Simulation summary

Calculations on gaseous AsS2 (name: arsenic disulfide) with ωB97M-V//ωB97X-D3(BJ) (remark: not checked against measurements; spin-contaminated) yield a vertical ionization energy of 9.28 eV.

With PBE0-D3(BJ)//ωB97X-D3(BJ), we obtain for gaseous BCl2(NCO) (name: dichloro(isocyanato)borane) (remark: not checked against measurements) a vertical ionization energy of 11.18 eV, an adiabatic ionization energy of 11.02 eV, an adiabatic electron affinity of 0.64 eV and an anion vertical detachment energy of 1.78 eV.

Calculations on gaseous ZnMe(OMe) (name: methoxo(methyl)zinc) with PBE0-D3(BJ)//ωB97X-D3(BJ) (remark: not checked against measurements) yield a vertical ionization energy of 9.33 eV and an adiabatic ionization energy of 8.93 eV.

With B2GP-PLYP-D3(BJ)//ωB97X-D3(BJ), we obtain for gaseous WFCl4 (name: tetrachlorofluorotungsten) (remark: not checked against measurements) a vertical ionization energy of 8.68 eV, an adiabatic ionization energy of 8.46 eV, a vertical electron affinity of 2.82 eV, an adiabatic electron affinity of 3.11 eV and an anion vertical detachment energy of 3.38 eV.

Calculations on gaseous CrO2H2 (name: dihydridodioxochromium) with PBE0-D3(BJ)//ωB97X-D3(BJ) (remark: not checked against measurements; the double hybrid and the other functionals disagree) yield a vertical ionization energy of 11.98 eV, an adiabatic ionization energy (the cation is rearranged) of 7.77 eV, a vertical electron affinity of 2.72 eV, an adiabatic electron affinity of 3.33 eV and an anion vertical detachment energy of 3.72 eV.

With r2SCAN-D4//ωB97X-D3(BJ), we obtain for gaseous As(SiH3) (name: (silyl)arsenic) (remark: not checked against measurements) a vertical ionization energy of 9.26 eV, an adiabatic ionization energy (the cation is rearranged) of 8.31 eV, a vertical electron affinity of 1.45 eV, an adiabatic electron affinity of 1.60 eV and an anion vertical detachment energy of 1.68 eV.

Calculations on gaseous TiCl(NH3) (name: amminechlorotitanium) with B2GP-PLYP-D3(BJ)//ωB97X-D3(BJ) (remark: not checked against measurements; a ground state's spin is unsure) yield a vertical ionization energy of 6.02 eV, an adiabatic ionization energy of 5.79 eV, a vertical electron affinity of 0.57 eV and an adiabatic electron affinity of 0.64 eV.

With ωB97M-V//ωB97X-D3(BJ), we obtain for gaseous Sn(iPr)(NMe2)2 (name: bis(dimethylamido)(isopropyl)tin) (remark: not checked against measurements) a vertical ionization energy of 6.66 eV, an adiabatic ionization energy of 5.98 eV, a vertical electron affinity of 1.35 eV, an adiabatic electron affinity of 2.02 eV and an anion vertical detachment energy of 2.38 eV.

With B2GP-PLYP-D3(BJ)//ωB97X-D3(BJ), we obtain for gaseous ZrCpMe3 (name: (cyclopentadienyl)trimethylzirconium) (remark: not checked against measurements) a vertical ionization energy of 8.83 eV, an adiabatic ionization energy of 8.10 eV, an adiabatic electron affinity of 0.02 eV and an anion vertical detachment energy of 0.55 eV.

With PBE0-D3(BJ)//ωB97X-D3(BJ), we obtain for gaseous PtOBr2 (name: dibromooxoplatinum) (remark: not checked against measurements; a ground state's spin is unsure; lacks the spin-orbit correction) a vertical ionization energy of 9.91 eV.

With B2GP-PLYP-D3(BJ)//ωB97X-D3(BJ), we obtain for gaseous AsOCl (name: chlorooxoarsenic) (remark: not checked against measurements) a vertical ionization energy of 11.19 eV, an adiabatic ionization energy of 10.88 eV, a vertical electron affinity of 1.32 eV, an adiabatic electron affinity of 1.67 eV and an anion vertical detachment energy of 1.82 eV.

With CCSD(T)//ωB97X-D3(BJ), we obtain for gaseous WBr4 (name: tungsten tetrabromide) (remark: not checked against measurements) a vertical ionization energy of 7.91 eV, an adiabatic ionization energy of 7.82 eV, a vertical electron affinity of 1.79 eV, an adiabatic electron affinity of 2.39 eV and an anion vertical detachment energy of 2.83 eV.